First-principles data

compound; system; theory; remark; result
Cl-doped In2O3 (Ia-3, 4.8×10²⁰ cm⁻³, 1.04% of O sites substituted); neutral dopants arranged periodically, fixed undoped r2SCAN cell, without spin-orbit interaction; LAK on r²SCAN geometries; the same calculation in HSE06 missed its lab check; "calculated Eg(charged) − Eg(neutral) for the undoped host with as many extra electrons in jellium -0.002 eV; shift of the absorption edge to higher energy in the dopant-free host with the same number of extra electrons in jellium 0.820 eV; conductivity effective mass of the undoped host with an equal electron concentration in jellium 0.334 m₀; unscreened plasma energy Ep of the undoped host with an equal conduction-electron density on a uniform positive background 1.40 eV"
2H-MoSe2 (P63/mmc) with Re on 4.17% of the Mo sites (6.7×10²⁰ cm⁻³); bulk layered crystal, periodic array of neutral dopants, at the undoped r2SCAN+rVV10 lattice, no spin-orbit coupling; TASK on r²SCAN+rVV10 geometries; the same calculation in HSE06 missed its lab check; calculated Eg(charged) − Eg(neutral) for the undoped host with as many extra electrons in jellium -0.007 eV
P-4m2 Si3Ge containing P_Si substitutional defects at 3.8×10²⁰ cm⁻³ (1.04% of all Si sites); ordered alloy, neutral-dopant supercell, site adjacent to 4 Si atoms, cell held at the pristine r2SCAN lattice, -42m point symmetry at the site, spin-orbit coupling omitted; TASK on r²SCAN geometries; "the same calculation in HSE06 missed its lab check; another form is close in energy, and other methods may prefer it"; calculated Eg(charged) − Eg(neutral) for the undoped host with as many extra electrons in jellium -0.014 eV
Zn2SnO4 (P4122) with Sb at 3.12% of the Zn positions and a dopant density of 7.7×10^20 cm^-3; periodic neutral impurity centers of point group 2, first coordination shell of 4 O, pristine r2SCAN lattice vectors, non-SOC calculation; LAK on r²SCAN geometries; the same calculation in HSE06 missed its lab check; "calculated Eg(charged) − Eg(neutral) for the undoped host with as many extra electrons in jellium -0.004 eV; shift of the absorption edge to higher energy in the dopant-free host with the same number of extra electrons in jellium 0.940 eV; conductivity effective mass of the undoped host with an equal electron concentration in jellium 0.399 m₀; unscreened plasma energy Ep of the undoped host with an equal conduction-electron density on a uniform positive background 1.63 eV"
γ-InSe (R3m) with Cl on 3.12% of the Se sites (5.3×10²⁰ cm⁻³); bulk layered crystal, periodic array of neutral dopants, site beside 3 In (in its layer's upper half, along z), at the undoped r2SCAN+rVV10 lattice, no spin-orbit coupling; TASK on r²SCAN+rVV10 geometries; the same calculation in HSE06 missed its lab check; calculated Eg(charged) − Eg(neutral) for the undoped host with as many extra electrons in jellium -0.018 eV
α-phase Ga2O3 (R-3c) where Zr occupies 1.56% of the Ga sites, dopant density 6.5 × 10²⁰ cm⁻³; neutral dopants arranged periodically, fixed undoped r2SCAN cell, without spin-orbit interaction; LAK on r²SCAN geometries; the same calculation in HSE06 missed its lab check; "calculated Eg(charged) − Eg(neutral) for the undoped host with as many extra electrons in jellium -0.006 eV; conductivity effective mass of the undoped host with an equal electron concentration in jellium 0.376 m₀; unscreened plasma energy Ep of the undoped host with an equal conduction-electron density on a uniform positive background 1.54 eV"
InGaZnO4:W (R3m) at a doping concentration of 4.9×10²⁰ cm⁻³ (4% of Zn replaced); Ga/Zn layer-ordered crystal, charge-neutral dopants repeated periodically, cell at the pristine-host r2SCAN lattice, dopant site 3m, spin-orbit omitted; LAK on r²SCAN geometries; the same calculation in HSE06 missed its lab check; "calculated Eg(charged) − Eg(neutral) for the undoped host with as many extra electrons in jellium 0.012 eV; shift of the absorption edge to higher energy in the dopant-free host with the same number of extra electrons in jellium 1.133 eV; conductivity effective mass of the undoped host with an equal electron concentration in jellium 0.415 m₀; unscreened plasma energy Ep of the undoped host with an equal conduction-electron density on a uniform positive background 1.81 eV"
crystalline GaP (F-43m) containing 6.25 Zn_Ga impurities per hundred Ga sites (1.5×10²¹ cm⁻³); neutral dopants arranged periodically, fixed undoped r2SCAN cell, without spin-orbit interaction; TASK on r²SCAN geometries; the same calculation in HSE06 missed its lab check; "calculated shift in band-gap energy when the undoped host is given as many holes, balanced by a uniform negative background charge 0.047 eV; optical effective mass of the undoped host with the same number of holes in a jellium background 0.465 m₀; unscreened Drude plasma frequency of the pure host with equivalent jellium-compensated hole doping 2.14 eV"
Ce-doped cubic SrTiO3 (Pm-3m) with 6.25% of the Sr sites substituted (1.0×10²¹ cm⁻³); neutral dopants arranged periodically, fixed undoped r2SCAN cell, without spin-orbit interaction; LAK on r²SCAN geometries; "the same calculation in HSE06 missed its lab check; forms that distort the whole host were lower"; "calculated Eg(charged) − Eg(neutral) for the undoped host with as many extra electrons in jellium 0.090 eV; conductivity effective mass of the undoped host with an equal electron concentration in jellium 0.772 m₀; unscreened plasma energy Ep of the undoped host with an equal conduction-electron density on a uniform positive background 1.37 eV"
Cl-doped ZnSe (F-43m, 3.4×10²⁰ cm⁻³, 1.56% of Se sites substituted); neutral dopants arranged periodically, fixed undoped r2SCAN cell, without spin-orbit interaction; LAK on r²SCAN geometries; the same calculation in HSE06 missed its lab check; "calculated Eg(charged) − Eg(neutral) for the undoped host with as many extra electrons in jellium -0.003 eV; shift of the absorption edge to higher energy in the dopant-free host with the same number of extra electrons in jellium 0.874 eV; conductivity effective mass of the undoped host with an equal electron concentration in jellium 0.312 m₀; unscreened plasma energy Ep of the undoped host with an equal conduction-electron density on a uniform positive background 1.23 eV"
MgZnO2 (Pmc21) with Mo replacing 6.25% of the Mg atoms, i.e. 1.3×10²¹ Mo atoms per cm³; ordered alloy, periodic array of neutral dopants, at the undoped r2SCAN lattice, site symmetry 1, no spin-orbit coupling; LAK on r²SCAN geometries; "the same calculation in HSE06 missed its lab check; another form is close in energy, and other methods may prefer it"; "calculated Eg(charged) − Eg(neutral) for the undoped host with as many extra electrons in jellium -0.011 eV; shift of the absorption edge to higher energy in the dopant-free host with the same number of extra electrons in jellium 1.085 eV; conductivity effective mass of the undoped host with an equal electron concentration in jellium 0.504 m₀; unscreened plasma energy Ep of the undoped host with an equal conduction-electron density on a uniform positive background 1.90 eV"
Mg-substituted InAlP2 (P-4m2, 6.25% of Al atoms replaced, dopant density 6.8×10²⁰ cm⁻³); ordered alloy, periodic dopants in charge state q = 0, undoped lattice parameters from r2SCAN, w/o SOC; LAK on r²SCAN geometries; the same calculation in HSE06 missed its lab check; "calculated shift in band-gap energy when the undoped host is given as many holes, balanced by a uniform negative background charge 0.024 eV; optical effective mass of the undoped host with the same number of holes in a jellium background 0.705 m₀; unscreened Drude plasma frequency of the pure host with equivalent jellium-compensated hole doping 1.15 eV"